First-principles data

Q: What does HISS give for a neutral Pd vacancy (VPd) (site 5 of 5) in Pd14TiZr [P4/mmm] (32-atom cell)?
A: The density of states within about 0.4 eV of the Fermi level is 0.431 states/eV per atom.

Q: What does DFT-PBEsol give for an AlCoRuTi(110) slab [F-43m] (8.3 Å film)?
A: The surface energy is 2.7 J/m2.

Task: estimate the DFT (r2SCAN) result for monostrontium ruthenate (SrRuO3) [P6_3/mmc].
Answer: formation energy -2.0 eV/atom

Q: What does r²SCAN+SOC give for LaZr2Ir2 [I4/mmm]?
A: The calculated band gap is 0.0 eV.

Q: What does PBE0-1/3 give for a Zn-on-Si substitution (ZnSi) in thortveitite-type scandium pyrosilicate (1 in 8)?
A: The calculated widest gap near the Fermi level is 3.837 eV, the calculated gap between filled and empty levels is 3.823 eV, the net spin moment of the cell is 2 μB and the largest spin moment on one atom is 0.849 μB.

Task: estimate the mTASK result for Zr2Ti5NiSi8 [Pm].
Answer: density of states within about 0.4 eV of the Fermi level 0.446 states/eV per atom

Task: estimate the optB86b-vdW result for Pt3RhNb [Cmcm].
Answer: calculated band gap 0.0 eV

Task: estimate the sX-LDA result for the (100) surface of SrCaTe4 [P4/nbm] (13.7 Å film).
Answer: ionization energy 5.1 eV